According to HSE06, Ca$_{3}$Ga$_{4}$Al$_{2}$ in C2/m has a density of states N(E) averaged over approximately E$_{F}$ ± 0.2 eV of 0.291 states/eV per atom.
At the rev-vdW-DF2 level, Ca$_{3}$RhCu (100) in Pmmn (12.6 Å film) (remark: doubtful) shows a density of states N(E) averaged over approximately E$_{F}$ ± 0.2 eV of 0.596 states/eV per atom.